Calculated properties

HgSnSe in Cmme, (010) facet, terminated by a half-occupied layer of Hg, with SnSe beneath by r²SCAN+rVV10 → average surface stress (fxx + fyy)/2 (positive in tension) -0.2 N/m
HoNiAl in P-62m, (10-10) facet, Ho-terminated, with Ni beneath by DFT-r2SCAN → average surface stress (fxx + fyy)/2 (positive in tension) 0.6 N/m
TiNiP in Pnma, (001) facet, Ti-terminated, with P beneath by DFT-r2SCAN → average surface stress (fxx + fyy)/2 (positive in tension) 3.9 N/m
CaBe2Ge2-type HoIr2Si2, (101) facet, terminated by a half-occupied layer of Ho, with IrSi beneath by DFT-r2SCAN → average surface stress (fxx + fyy)/2 (positive in tension) 2.3 N/m
TaMnIrPt in Pmmm, (111) facet, TaMnIrPt-terminated, with TaMnIrPt beneath by DFT-r2SCAN → average surface stress (fxx + fyy)/2 (positive in tension) 2.5 N/m
B4 magnesium selenide, (11-20) facet, MgSe-terminated, with MgSe beneath by r²SCAN+rVV10 → average surface stress (fxx + fyy)/2 (positive in tension) 0.2 N/m
La2NiGa12 in P4/nbm, (001) facet, terminated by 2 Ga, with Ga beneath by DFT-r2SCAN → average surface stress (fxx + fyy)/2 (positive in tension) 0.1 N/m
CrRu6Al5 in Cmmm, (100) surface, ending in CrRu6Al5 over CrRu6Al5 by DFT-r2SCAN → average surface stress (fxx + fyy)/2 (positive in tension) 3.2 N/m